Within AM05, Ag1 Ca2 Se4 Y1 in P2/m is found to have a computed largest energy gap near the Fermi level of 0.519 eV and a computed HOMO-LUMO gap of 0.519 eV.